phosphorene/GaTe bilayer; r2SCAN+rVV10 with HSE06 band edges; electron barrier from the lower sheet into the upper -0.239 eV